Simulation summary

We ran r2SCAN on MnCo2 (P-3m1) and found that its calculated band gap is 0.00 eV.
When Ba7ZnTa16O48 (Cm) is calculated with B3LYP, the calculated band gap is 5.77 eV.
When Th2Hg (I4/mcm) is calculated with r2SCAN, the calculated band gap is 0.00 eV.
When KP3O8 (P-3) is calculated with HSE06, the calculated band gap is 7.28 eV.
We ran HSE06 on Al27Sb26N (P1) and found that its calculated band gap is 1.16 eV.
When alpha-NaFeO2-type SrHfN2 (R-3m) is calculated with r2SCAN+rVV10, the calculated band gap is 0.59 eV.
When Ti4AlCO2 (P63/mmc) is calculated with r2SCAN, the calculated band gap is 0.00 eV.
We ran r2SCAN+D4 on As2TeSe6 (C2/m) and found that its calculated band gap is 0.00 eV.
We ran PBE0 on HgTi8Sn7F48 (Fm-3m) and found that its calculated band gap is 4.36 eV.
When Ti2InN MAX phase is calculated with r2SCAN+rVV10, the calculated band gap is 0.00 eV. In experiments on Ti2InN (P63/mmc), the band gap is 0 eV (Cr2AlC type, a metal, no gap).
When lead zirconate (PbZrO3) (Amm2) is calculated with HSE06, the calculated band gap is 3.68 eV.
We ran r2SCAN on AgCuCdSnSe4 (I-4) and found that its calculated band gap is 0.00 eV.
We ran HSE06 on CdI (P-3m1) and found that its calculated band gap is 2.40 eV.
When Mg2SeS (P-4m2) is calculated with DD-r2SCANH with spin-orbit coupling, the calculated band gap is 4.76 eV.
When Ba(AsF6)(BF4) (Pnma) is calculated with DD-r2SCANH with spin-orbit coupling, the calculated band gap is 12.80 eV.
We ran HSE06 on Dy2MgSnO6 (P21/c) (remark: 4f levels left out) and found that its calculated band gap is 5.87 eV.